Simulation summary

Within PBEsol, PdScMg₂(110) surface (F4̄3m) (thickness t = 4.7 Å) is found to have a density of states within about 0.2 eV of the Fermi energy of 1.133 states/eV per atom.
Within OFR2, Ti₂Hf₂N₃ (C2/m) is found to have a density of states within about 0.2 eV of the Fermi energy of 0.440 states/eV per atom.